CuZr (Cmcm) by GGA-PBE → density of states within about 0.2 eV of the Fermi level 0.926 states/eV per atom, mean Fermi velocity 2.428 10⁵ m/s
Hf1 O6 Sr1 Ti2 (P4/mmm, No. 123) by AM05 → density of states within about 0.2 eV of the Fermi level 0.454 states/eV per atom
GaBSb2 (P-6m2) by DFT-LDA (remark: doubtful) → density of states within about 0.2 eV of the Fermi level 0.138 states/eV per atom
O4 Pb2 Ru1 (I4/mmm, No. 139) by revPBE → density of states within about 0.2 eV of the Fermi level 0.538 states/eV per atom